Calculated properties

With r2SCAN molecular dynamics, we obtain for the recoil ejection of GeCl2 from the surface of bare buckled-dimer Ge(100)-p(2×2) + Cl (12.5 nm⁻²) (single trajectory, recoil energy 3.313 eV, whole GeCl2 group kicked along the outward surface normal, 2 Ge–Ge bonds to the surface, group's Ge atom 1.46 Å below the topmost atom, 1.28 nm² cell, 0 K) a normal kinetic energy of GeCl2 at 386.46 fs of 0.19 eV, a normal kinetic energy of GeCl2 at 493.64 fs of 0.15 eV and a normal kinetic energy of GeCl2 at 605.27 fs of 0.14 eV.